Calculated properties

β-Ga2O3 (space group C2/m), Sr on Ga's site, charge +1, spin 1, on the Ga site with 6 O at a mean 2.00 Å, about Cs symmetry, nucleus: Sr with 7 O at 2.25 to 2.87 Å, part of the defect, 2.39 Å from the atom with the most spin by DD-PBE0 on HSE06 geometries (remark: a lower, rearranged state exists; the isotropic part lacks core polarization) -> isotropic hyperfine interaction constant A_iso for ⁸⁷Sr -6.53 MHz, axial part (A∥ − A_iso)/2 of the ⁸⁷Sr hyperfine interaction -2.46 MHz
vitreous GeSe2, one H2 molecule, deepest energy well in a single cell, centered 3.45 Å from the closest atom of the undisturbed matrix, with a closest contact of 3.25 Å between H and Se by PBE0-D3(BJ) on r²SCAN+rVV10 geometries (remark: not checked against measurements; a learned potential made the glass) -> E_sol (vs. free gas, < 0 if bound) -0.16 eV
perovskite KTaO3, (110) film at -2% biaxial strain, space group Amm2, pseudocubic axes a ≤ b, single domain at 0 K and fixed strain by PBEsol (remark: the same calculation in r2SCAN+rVV10 missed its lab check; functionals disagree on whether it's polar; seems to include a switch that may be irreversible; the cell is polar, so this may be a frozen ferroelectric's response; the soft mode is very sensitive to the pseudopotentials) -> through-thickness large-signal dielectric constant κ for a ±1 MV/cm field swing 226, field-induced polarization perpendicular to the film at 1 MV/cm, for the stiffer field polarity 14.93 μC/cm2, stored energy density U (E = 1 MV/cm, out of plane, stiffer polarity) 4.83 J/cm³
C_B-doped cubic BN (F-43m) at 1.56% B-site occupancy (1.3×10^21 cm^-3), periodic dopant array, charge state q = 0, cell fixed to the undoped r2SCAN lattice, local symmetry 3m by r2SCAN (remark: not checked against measurements) -> average C nearest-neighbor distance 1.605 angstrom, smallest interatomic separation between C and its nearest neighbors (NN) 1.459 angstrom, d_max(C–NN) 2.043 angstrom, distance of C from the ideal lattice position 0.30 angstrom, net magnetisation per impurity atom 1 μ_B, mean undoped-host bond length at the substitution site 1.563 angstrom
Si(111) surface with each topmost Si atom bonded to one H atom, etch step (*Si)3Si(CH3) + H2O(g) → (*Si)2Si(CH3)(OH) + *SiH (H2O breaking the Si-Si back bond), in-plane cell area of 1.15 nm² by r²SCAN+rVV10 -> d(Si–O) of the new bond in the product 1.68 angstrom, d(Si–H) of the new bond in the product 1.49 angstrom
a single Sb adatom at an A step (with a square microfacet) of Pd(111) by r²SCAN+rVV10 (remark: this method missed its lab check on barriers; the slab's magnetism may be an artefact) -> E_a for hopping on the upper terrace 0.105 eV, diffusion barrier for hopping along the lower step edge 0.509 eV, hopping barrier for interlayer transport down the step, measured from the upper-edge site 0.874 eV, Ehrlich–Schwoebel barrier for hopping (step-descent saddle energy minus terrace saddle energy) 0.913 eV, push-out barrier for step descent, from the upper edge 0.107 eV, Ehrlich–Schwoebel barrier for exchange (step-descent saddle energy minus terrace saddle energy) 0.146 eV
amorphous Ga-Zn-O with Ga:Zn = 1:1, O atom (neighbours Ga at 1.87 Å (which has 4 O), Zn at 1.97 Å (4 O), Zn at 2.05 Å (4 O), Zn at 2.07 Å (4 O)), no defects, quench #7 by r²SCAN ΔSCF (remark: not checked against measurements; a learned potential made the glass) -> O 1s core-level shift (CLS) from the mean O binding energy in the pristine film 0.27 eV
amorphous indium gallium zinc oxide with an atomic ratio of In:Ga:Zn = 4:1:1, O atom (bonded to 2 In and 1 Ga; 2.73 Å from the defect) at an O vacancy holding one H (charge -1; as H on metal; the missing O was bonded to 3 In and 1 Zn; nearest metals In at 1.9 Å, Zn at 2.2 Å, In at 2.3 Å, In at 2.5 Å and Ga at 3.2 Å) by r2SCAN (remark: not checked against measurements; a learned potential made the glass; it may ionize in a larger cell; metals trap two of the electrons, and in HSE06 such forms are almost never as stable as charge +1; without the cell's charged background, about 0.2 eV higher per unit of positive charge; with the core hole its sign may differ) -> initial-state O 1s binding energy relative to the average for oxygen in the defect-free film -0.66 eV, initial-state O 1s core-level shift (CLS) from the same atom's binding energy in the pristine structure -0.10 eV